ZrNbN2 (R-3m, No. 166) by DFT (LDA) => near-Fermi-level density of states (DOS, window half-width ≈ 0.2 eV) 0.368 states/eV per atom, Fermi velocity averaged over the Fermi surface 8.202 10⁵ m/s